{"formula": "ScZn3S4", "sg": "Cmmm, orthorhombic", "case": "on the lattice of Mg3ScS4", "xc": "HSE06 hybrid DFT", "calculated electronic band gap [eV]": 0.00}
{"formula": "Ga4InAs5", "sg": "I-4m2", "xc": "PET-OMAD-S (machine-learned potential)", "formation energy from the elements [eV/atom]": -0.28}
{"formula": "Bi2SrLi4", "sg": "R-3m, rhombohedral", "xc": "r2SCAN meta-GGA", "V/N [Å^3/atom]": 24.5}
{"formula": "GaYMgO4", "sg": "Imma, orthorhombic", "xc": "DFT-LDA", "remark": "doubtful", "harmonic mean of the directional hole effective masses [m0]": 1.772}
{"formula": "Fe5Hf", "sg": "F-43m, cubic", "case": "at 5 GPa", "xc": "r2SCAN meta-GGA", "minimum optical phonon frequency ω_min at the Γ point (imaginary modes negative) [cm-1]": 170.7}
{"formula": "KMg4Bi3", "sg": "P4/mmm", "xc": "AM05", "formation energy from the elements [eV/atom]": -0.31}
{"formula": "Al2Sr2Si2P3N3", "sg": "P1, triclinic", "xc": "PET-OMAD-S (machine-learned potential)", "formation energy from the elements [eV/atom]": -0.93}
{"formula": "AlIrCoTi", "sg": "Pmmm, orthorhombic", "xc": "HISS", "calculated electronic band gap [eV]": 0.00}